{"formula": "monoclinic HfO2", "sg": "P21/c", "case": "Sr on Hf's site next to Ti on Hf's site", "xc": "HSE06", "defect magnetic moment μ in the q = -2 state [μ_B]": 0, "defect magnetic moment μ in the q = -3 state [μ_B]": 1}